DFT results

Crystal & Space group & Case & Theory & Result \\
\hline
Mg3ZnO4 & Cm & Mg migration by the vacancy mechanism, charge: 2, path: the easiest & HSE06 on a learned potential's paths & migration barrier E$_{m}$ 1.30 eV \\
BaCuN(1 0 0) & #15 & Cu termination above Ba & r2SCAN & E$_{vac}$ − E$_{F}$ 3.5 eV \\